1. Ba2Br6RbTl [R3, rhombohedral]: LAK mean electron effective mass 1.14 m_e